{"compound": "monoclinic EuBaI4", "space_group": "C2/c", "method": "r2SCAN+rVV10", "energy above hull [meV/atom]": 37, "cohesive energy [eV/atom]": 3.68, "density [g/cm³]": 4.89, "formation energy with spin-orbit coupling [eV/atom]": -1.919}
{"compound": "hexagonal Zn6Pt4La", "space_group": "P-6m2", "method": "r²SCAN", "width of hyperbolic range [eV]": 0.00, "mean interband ε2 from 800 to 2500 nm": 67}
{"compound": "rhombohedral Sc3MnLi4S8", "space_group": "R-3m", "method": "HSE", "calculated band gap [eV]": 0.0}
{"compound": "ScMg3", "space_group": "P4/mmm", "method": "r²SCAN", "volume [Å³/atom]": 23}
{"compound": "tetragonal WMnZn2N4", "space_group": "I-42m", "method": "r²SCAN", "electrons per atom (filled shells, N 2p)": 4.5, "band centre from the valence band top (filled shells, N 2p) [eV]": -4.22}
{"compound": "SrHfO3", "space_group": "R-3", "method": "r²SCAN", "hole mass (in the ab plane) [m_e]": 2.8, "hole mass (along c) [m_e]": 4.4}
{"compound": "cubic Pt4YGe12", "space_group": "Im-3", "method": "r²SCAN", "nearest neighbours (Pt–Ge) [Å]": 2.49, "nearest neighbours (Y–Ge) [Å]": 3.31}
{"compound": "cubic PmAgCs2Cl6", "space_group": "Fm-3m", "method": "r2SCAN+rVV10 shifted to the HSE06 gap", "remark": "4f levels left out", "refractive index at long wavelengths": 1.74, "electronic permittivity": 3.03, "refractive index at 589 nm": 1.77, "Abbe number": 39, "onset of direct absorption at 1 per μm [eV]": 5.38, "calculated onset above band gap [eV]": 0.13}
{"compound": "tetragonal Sn2Ni2Ba", "space_group": "P4/nmm", "method": "r²SCAN", "absorption of a small sphere in water (400 to 700 nm) [μm²/μm³]": 26, "absorption of a small sphere in water (700 to 1350 nm) [μm²/μm³]": 7.0}
{"compound": "monoclinic NaSbO2", "space_group": "C2/c", "method": "r2SCAN + spin-orbit coupling", "valence spin splitting [meV]": 0.00, "valence spin splitting coefficient α [eV Å]": 0.00, "conduction spin splitting [meV]": 0.00, "conduction spin splitting coefficient α [eV Å]": 0.00}
{"compound": "tetragonal scheelite VBiO4", "method": "r²SCAN", "electron mass (in the ab plane) [m_e]": 0.96, "electron mass (along c) [m_e]": 8.2}
{"compound": "orthorhombic InAu4Ca", "space_group": "Cmmm", "method": "r²SCAN", "states at the Fermi level [per eV per atom]": 0.31}
{"compound": "cubic SnZrSrBaO6", "space_group": "F-43m", "method": "r2SCAN shifted to the HSE06 gap", "refractive index at long wavelengths": 1.96, "electronic permittivity": 3.86, "refractive index at 589 nm": 2.00, "Abbe number": 42, "onset of direct absorption at 1 per μm [eV]": 6.26, "calculated onset above band gap [eV]": 0.24}
{"compound": "orthorhombic Pd5SrGe3", "space_group": "Cmcm", "method": "r²SCAN", "plasma frequency [eV]": 3.29, "rms Fermi velocity [×10⁵ m/s]": 4.41, "resistivity times mean free path [×10⁻¹⁶ Ω m²]": 21.5, "lowest plasma frequency [eV]": 2.80, "highest plasma frequency [eV]": 3.80, "resistivity times mean free path along best axis [×10⁻¹⁶ Ω m²]": 17.5}
{"compound": "orthorhombic Ga3Ca2", "space_group": "Fdd2", "method": "r²SCAN", "states at the Fermi level [per eV per atom]": 0.36}
{"compound": "tetragonal GaRhZr4", "space_group": "I422", "method": "r²SCAN", "interband ε2 (0.5 eV)": 127, "interband ε2 (0.75 eV)": 77, "interband ε2 (1 eV)": 54, "interband ε2 (1.25 eV)": 41, "interband ε2 (1.5 eV)": 28, "interband ε2 (2 eV)": 17}